Calculated properties

HSE06 predicts that substitutional C on an O site near the amorphous HfO2/amorphous InGaZnO4 interface (3.7 Å from interface 2 on the amorphous InGaZnO4 side) (remark: one site in one model; shallow levels aren't counted; includes a wider rearrangement of the stack) has a thermodynamically stable charge state for all Fermi levels in the gap of amorphous InGaZnO4 of 6 e.
TASK gives Si on Al's site near the interface of amorphous Al2O3 on amorphous InGaZnO4 (0.9 Å into the amorphous Al2O3 from interface 1, at a site bonded to 4 O) (remark: one site in one model; shallow levels aren't counted) a thermodynamically stable charge state for all Fermi levels in the gap of amorphous InGaZnO4 of 1 e.